DFT results

A freestanding sheet of As1 Bi3 Se6 (uniaxial strain of +2.4% parallel to the shortest primitive vector) was studied in r2SCAN meta-GGA (remark: doubtful), where its harmonic mean of the directional hole effective masses equals 1.321 mₑ. Pb1 Se2 Te2 Zn3 [No. 6] was studied in DFT (PBEsol), where its harmonic mean of the directional hole effective masses equals 0.476 mₑ. Ag2 Mg1 S4 Sn1 [No. 82] was studied in DFT (PBEsol), where its harmonic mean of the directional hole effective masses equals 0.360 mₑ. rock-salt AgBr [Fm-3m] was studied in r2SCAN meta-GGA, where its harmonic mean of the directional hole effective masses equals 0.575 mₑ. Experimentally, it has a hole mass of 0.79 m_e (single crystal, polaron mass; one of two values from band anisotropy, cyclotron resonance). Within revTPSS, β-magnesium arsenide [No. 164] (ε_biax = -1% in the (10-10) plane) is found to have a harmonic mean of the directional hole effective masses of 0.196 mₑ, an energy difference ΔE with respect to the unstrained lattice of 1.207 meV/atom and a mean in-plane normal stress in the tension-positive convention of -0.904 GPa. Within optB88-vdW, CuTaS3 [Pnma] (+1% biaxial strain in the (001) plane) is found to have a harmonic mean of the directional hole effective masses of 1.010 mₑ. Bi1 O4 Se2 Y3 [No. 38] (under biaxial strain of +1% in the (010) plane, other dimensions fixed) was studied in DFT-LDA (remark: doubtful: the k-points may have missed a band edge, or a crossing of bands), where its harmonic mean of the directional hole effective masses equals 0.681 mₑ. Within WC, Al1 Ga1 P1 Sb1 [No. 24] is found to have a harmonic mean of the directional hole effective masses of 0.135 mₑ. Within r2SCAN+rVV10, Ba3 O7 Ti2 [No. 42] (under biaxial strain of +2% in the (001) plane, other dimensions fixed) (remark: doubtful) is found to have a harmonic mean of the directional hole effective masses of 1.512 mₑ. NaBiTi2O6 (bismuth sodium titanate) [No. 12] (under biaxial strain of +2% in the (100) plane, other dimensions fixed) was studied in DFT (PBE) (remark: doubtful), where its harmonic mean of the directional hole effective masses equals 1.069 mₑ. Within PBE+U, Bi1 Cs2 O4 V1 [No. 5] (remark: doubtful) is found to have a harmonic mean of the directional hole effective masses of 6.474 mₑ. Within DFT (PBE), Hg1 O6 Sn2 Zn1 [No. 146] (remark: doubtful) is found to have a harmonic mean of the directional hole effective masses of 2.950 mₑ. Pb1 Te2 Zn1 [No. 115] was studied in rSCAN (remark: doubtful), where its harmonic mean of the directional hole effective masses equals 0.399 mₑ. Ge1 O4 Si1 [No. 5] (ε_biax = -1.2% in the (001) plane) was studied in vdW-DF-cx (remark: doubtful), where its harmonic mean of the directional hole effective masses equals 3.284 mₑ. Ga1 In1 N2 [No. 8] (ε_biax = -1.5% in the (010) plane) was studied in DFT (PBEsol), where its harmonic mean of the directional hole effective masses equals 0.203 mₑ, its energy difference ΔE with respect to the unstrained lattice equals 5.690 meV/atom and its mean in-plane normal stress in the tension-positive convention equals -4.426 GPa. Al1 Ga2 In1 O6 [No. 146] was studied in revTPSS (remark: doubtful), where its harmonic mean of the directional hole effective masses equals 1.791 mₑ. InAlS3 [P63/mmc] was studied in PBE+D3(BJ), where its harmonic mean of the directional hole effective masses equals 0.712 mₑ, its shear modulus (VRH average) equals 32.64 GPa, its VRH-averaged elastic modulus E equals 86.68 GPa, its elastic tensor component C11 equals 118.5 GPa and its elastic tensor component C12 equals 82.32 GPa. Within r2SCAN meta-GGA, La2LuAl3O9 [Cmmm] is found to have a harmonic mean of the directional hole effective masses of 0.880 mₑ. Mo1 S4 W1 [No. 160] (ε_biax = +1% in the (0001) plane) was studied in GFN1-xTB (tight binding) (remark: doubtful: it relaxed to a cell whose proportions differ from the given one's by over 8%), where its harmonic mean of the directional hole effective masses equals 0.627 mₑ, its energy difference ΔE with respect to the unstrained lattice equals 2.202 meV/atom and its mean in-plane normal stress in the tension-positive convention equals 2.046 GPa. Within PBE+U, K3AgCr2O8 [P-3m1] (remark: doubtful) is found to have a harmonic mean of the directional hole effective masses of 5.387 mₑ. Within r2SCAN+rVV10, WMoS3Se [Cm] (-3% biaxial strain in the (100) plane) is found to have a harmonic mean of the directional hole effective masses of 0.888 mₑ. Within GFN1-xTB (tight binding), Mo2 S7 Se1 W2 [No. 8] (ε_biax = +2.4% in the (100) plane) is found to have a harmonic mean of the directional hole effective masses of 1.070 mₑ. Within DFT (PBEsol), Al2 Ga1 In1 Sb4 [No. 8] is found to have a harmonic mean of the directional hole effective masses of 0.096 mₑ. Li3 O12 Ta1 Te4 [No. 1] (under biaxial strain of -2.25% in the (001) plane, other dimensions fixed) was studied in DFT (PBE), where its harmonic mean of the directional hole effective masses equals 2.646 mₑ and its mean in-plane normal stress in the tension-positive convention equals -1.549 GPa. O9 Te2 V2 [No. 43] (ε_biax = -1% in the (001) plane) was studied in DFT (PBE) (remark: doubtful), where its harmonic mean of the directional hole effective masses equals 3.015 mₑ. Within rev-vdW-DF2, Mg1 O4 Sn1 Zn2 [No. 8] (ε_[001] = +3%, uniaxial) is found to have a harmonic mean of the directional hole effective masses of 1.454 mₑ, an energy difference ΔE with respect to the unstrained lattice of 2.065 meV/atom and a uniaxial stress (+ tensile, − compressive) of 1.811 GPa. perovskite KZnF3 [Pm-3m] was studied in DFT (PBEsol) (remark: doubtful), where its harmonic mean of the directional hole effective masses equals 1.130 mₑ. Li2 Nb1 O7 Sr1 Ta1 [No. 65] was studied in DFT (PBE), where its harmonic mean of the directional hole effective masses equals 1.631 mₑ. Within DFT (PBEsol), Ga1 In1 O3 [No. 148] (under biaxial strain of +1.6% in the (0001) plane, other dimensions fixed) is found to have a harmonic mean of the directional hole effective masses of 2.231 mₑ, an energy difference ΔE with respect to the unstrained lattice of 7.748 meV/atom and a mean in-plane normal stress in the tension-positive convention of 7.137 GPa. Within DFT-LDA, CdZnSnO4 [Imma] (remark: doubtful) is found to have a harmonic mean of the directional hole effective masses of 1.816 mₑ. Ge2 Si1 [No. 119] (under biaxial strain of +2% in the (110) plane, other dimensions fixed) was studied in r2SCAN meta-GGA, where its harmonic mean of the directional hole effective masses equals 0.104 mₑ, its energy difference ΔE with respect to the unstrained lattice equals 9.304 meV/atom and its mean in-plane normal stress in the tension-positive convention equals 3.478 GPa. GaAl3P3As [R3m] (+1% uniaxial strain along [0001]) was studied in DFT-LDA, where its harmonic mean of the directional hole effective masses equals 0.284 mₑ.